Ag2Cu2TeO6 in C2/m
functional: r2SCAN
average volume per atom: 13.7 A^3/atom

cubic ZrCuAgIn in F4̄3m
functional: r2SCAN
average volume per atom: 17.9 A^3/atom

tetragonal V₂Mn₃ in I4/mmm
functional: r2SCAN
average volume per atom: 13.7 A^3/atom

Rb2YBiTe4 in P2/m
functional: r2SCAN+rVV10
average volume per atom: 37.6 A^3/atom

monoclinic Sc₂VC₂ in C2/c
functional: r2SCAN
average volume per atom: 13.6 A^3/atom

orthorhombic TiCoCu in Cmcm
functional: r2SCAN
average volume per atom: 12.6 A^3/atom

trigonal CdRuTeO₆ in P3̄1c
functional: r2SCAN
average volume per atom: 12.5 A^3/atom

C6H5OF in P21
functional: r2SCAN+rVV10
average volume per atom: 9.2 A^3/atom